1. TiTe4 in P4/mcc, (110) surface plane, 18.2 Å slab: r2SCAN meta-GGA density of states within about 0.2 eV of the Fermi level 0.274 states/eV per atom
2. scheelite-type calcium tungstate, (101) surface plane, 9.5 Å slab: HSE06 hybrid DFT ionization potential 7.22 eV
3. Ti2CoZn in P4/mmm: r2SCAN meta-GGA density of states within about 0.4 eV of the Fermi level 1.000 states/eV per atom
4. Pd7PbAs2 in Fmmm: DFT (PBEsol) density of states within about 0.4 eV of the Fermi level 0.453 states/eV per atom
5. MgZn2Te3 in I-4m2, (100) surface plane, 4.4 Å slab: r2SCAN meta-GGA electron affinity 3.03 eV
6. MnSnSb2O8 in Cmmm: r2SCAN meta-GGA (remark: not the ground state) lattice constant a 6.580 Å, lattice constant b 6.855 Å, lattice constant c 6.319 Å, density 6.352 g/cm³, mean distance to the nearest neighbour 2.003 Å, shortest distance between two atoms 1.959 Å
7. Sc5SeS5 in C2/m: HISS density of states within about 0.4 eV of the Fermi level 0.291 states/eV per atom
8. Ti2ZrMoTe8 in P2/m: HSE06 hybrid DFT (remark: not the ground state) density of states within about 0.4 eV of the Fermi level 0.238 states/eV per atom, spin polarisation near the Fermi level 34.56 %, largest spin moment on one atom 2.141 μB
9. Zr3PtCu2Al3 in P-62m: MACE-MPA-0 (machine-learned potential) formation energy -0.65 eV/atom
10. PdHg in P213, (001) surface plane, 10.4 Å slab: r2SCAN meta-GGA work function 4.59 eV
11. Ti3MoSi4 in Pmmm, molybdenum-site rhenium (ReMo), 1-in-4 replacement: r2SCAN meta-GGA substitution energy 0.51 eV
12. Al in Fm-3m, neutral C interstitial, 27-atom cell, from the pure elements: DFT (PBEsol) (remark: doubtful) formation energy 1.25 eV
13. Rb2K2CdP2 in R-3m, Ba substituting for Rb, 1 in 8: DFT (PBEsol) substitution energy -0.36 eV
14. Mn2CuAs2O8 in P-1, (001) surface, 18.5 Å film: r2SCAN meta-GGA surface energy 0.42 J/m2
15. BaW4O12 in Im-3m, tungsten-site tin (SnW), 1-in-8 replacement: HSE06 hybrid DFT (remark: doubtful: it includes the strain energy of another functional's geometry) substitution energy 2.14 eV
16. MgScRhPd in F-43m, (110) surface plane, 4.5 Å slab: vdW-DF3-opt1 (remark: doubtful: it includes the strain energy of another functional's geometry) surface energy 1.51 J/m2